Calculated properties

| compound | symmetry | case | functional | remark | result |
|---|---|---|---|---|---|
| calcium ruthenium trioxide | R-3c | - | HSE12 | doubtful | maximum local spin moment 1.351 μB |
| YPdAs2 | P4/nmm | (100) surface, 12.0 Å film | hybrid DFT (HSE06) | - | D(E) averaged from about 0.2 eV below to about 0.2 eV above EF 0.366 states/eV per atom |
| AuMoV2 | P4/nmm | (100) surface plane, 9.2-Å-thick slab | DFT (r2SCAN) | - | average nearest-neighbour interatomic distance 2.548 Å; film thickness measured between the outermost atomic centers 8.052 Å; shortest interatomic contact 2.397 Å |
| MnRhZr2 | P4/mmm | - | MACE-MPA-0 (machine-learned potential) | - | average volume per atom 16.9 Å^3/atom |
| AcHO2 | P2_1 | (100) surface plane, 4.2-Å-thick slab | hybrid DFT (HSE06) | - | valence band maximum below the vacuum level 5.40 eV |
| Ta3B2 | P4/mbm | V substituting for Ta (12-fold site), 1 in 18 | hybrid DFT (HSE06) | - | D(E) averaged from about 0.4 eV below to about 0.4 eV above EF 0.225 states/eV per atom |
| CoFe2NSn | P4/mmm | neutral vacant Co site (Va_Co), 30-atom cell, μi = μi(pure element) | DFT (PBEsol) | - | formation energy E_f 0.20 eV |
| AlIrTaTc | F-43m | (110) surface plane, 8.7-Å-thick slab | rev-vdW-DF2 | - | electron work function 4.94 eV |
| Mo2V2W | R-3m | (0001) surface plane, 17.7-Å-thick slab | hybrid DFT (HSE06) | doubtful: it includes the strain energy of another functional's geometry | surface energy per unit area 3.32 J/m² |
| copper trifluoride | Im-3 | neutral Cu interstitial (Cu_i), fluorine-rich, 32 atoms/cell | TM | doubtful: it includes the strain energy of another functional's geometry | formation energy E_f 2.59 eV |
| AuCu2Zn | Pmm2 | (110) surface, 10.8 Å film | TASK | - | calculated band gap Eg 0.00 eV |
| BaGa4Mg | P6/mmm | - | DFT (r2SCAN) | - | average volume per atom 22.8 Å^3/atom |
| SrLaAuSTe2 | Cmcm | (010) surface, 7.2 Å film | HISS+SOC | - | valence band maximum below the vacuum level 4.59 eV |
| CsF6GeNa | C2 | - | DFT (PBEsol) | - | 50th-percentile optical transition energy 13.90 eV |
| Au4Sc | I4/m | - | BEEF-vdW | - | average volume per atom 18.7 Å^3/atom |
| rock-salt InAs | Fm-3m | W substituting for In, 1 in 16 | DFT (PBEsol) | doubtful | substitutional energy 0.92 eV |
| Rh2MoWO10 | Pmm2 | - | MACE-MPA-0 (machine-learned potential) | - | ω_max(Γ) of the simulation cell 751.0 cm-1 |
| BiCaCu | P4/nmm | Sb at the Bi position (Sb_Bi), 1 out of 8 | rev-vdW-DF2 | doubtful: it includes the strain energy of another functional's geometry | substitutional energy -0.49 eV |
| Ag2AlInSc4 | R-3m | (10-10) surface plane, 7.0-Å-thick slab | hybrid DFT (HSE06) | - | D(E) averaged from about 0.2 eV below to about 0.2 eV above EF 0.664 states/eV per atom |
| Ba4PSn | P4/mmm | neutral vacant P site (Va_P), supercell of 24 atoms | DFT (PBEsol) | - | D(E) averaged from about 0.4 eV below to about 0.4 eV above EF 0.732 states/eV per atom |
| Ag2Se8Sn3 | C2/m | (110) surface plane, 13.0-Å-thick slab | r2SCAN+rVV10 | - | E_vac − E_CBM 4.56 eV |
| dibismuth triselenide | R-3c | (0001) surface plane, 13.0-Å-thick slab | hybrid DFT (HSE06) | - | E_vac − E_CBM 3.72 eV |
| Cu4PdPt4 | I4/mmm | neutral vacant Cu site (Va_Cu), supercell of 27 atoms | r2SCAN+D3(BJ)-ATM+SOC | - | D(E) averaged from about 0.4 eV below to about 0.4 eV above EF 0.741 states/eV per atom |
| InAu2Sb | P4/mmm | Ge substituting for Sb, 1 in 8 | hybrid DFT (HSE06) | - | D(E) averaged from about 0.4 eV below to about 0.4 eV above EF 0.368 states/eV per atom |
| CuGaMg2S4 | I-42m | Ag at the Cu position (Ag_Cu), 1 out of 5 | rMS-RPBEl | - | calculated largest Eg near the Fermi energy 1.979 eV; calculated gap between the highest occupied and lowest unoccupied levels 1.979 eV |
| Ni10HgAu | C2/m | - | AM05 | - | D(E) averaged from about 0.4 eV below to about 0.4 eV above EF 1.548 states/eV per atom; spin polarization near EF -54.20 %; maximum local spin moment 0.534 μB |
| BaCaSnP2 | Cmc21 | - | hybrid DFT (HSE06) | - | calculated band gap Eg 1.17 eV |
| YMnSiN | - | (100) film, about 7 Å thick (on the ordered crystal's own axes) | DFT (LDA) | - | electron work function 3.78 eV |
| N2WZn | P6_3/mmc | - | PET-OMat-S (machine-learned potential) | - | average volume per atom 10.1 Å^3/atom |
| Br2Cs2I2Pt | Pmm2 | - | DFT (r2SCAN) | - | average volume per atom 46.9 Å^3/atom |
| SiTi2 | P6_3/mmc | (10-10) surface plane, 3.8-Å-thick slab | DFT (PBEsol) | - | calculated band gap Eg 0.00 eV |
| inverse Heusler Mn2CoGe | F-43m | - | DFT (PBEsol) | doubtful | D(E) averaged from about 0.4 eV below to about 0.4 eV above EF 0.778 states/eV per atom; spin polarization near EF 64.44 %; maximum local spin moment 2.579 μB |